Simulation summary

Task: estimate the r²SCAN on HSE06 geometries result for the Zn_Si–N_Si complex in diamond cubic elemental silicon (charge 0, spin 1/2, about Cs symmetry, nucleus: Si with 4 Si at 2.36 to 2.37 Å, 3.85 Å from the atom with the most spin, mean of 2 alike) (remark: the isotropic part lacks core polarization).
Answer: ²⁹Si isotropic hyperfine coupling constant -8.11 MHz and ²⁹Si dipolar hyperfine coupling T (A∥ = a_iso + 2T) -2.67 MHz

Q: What does HSE06 give for Vac_Si in β-trisilicon tetranitride [P63/m] (charge 0, spin 1, about Cs symmetry, nucleus: Si with 4 N at 1.70 to 1.74 Å, 1.7 Å from the atom with the most spin, mean of 2 alike) (remark: the isotropic part lacks core polarization)?
A: The ²⁹Si isotropic hyperfine coupling constant is 16.0 MHz and the ²⁹Si dipolar hyperfine coupling T (A∥ = a_iso + 2T) is -0.44 MHz.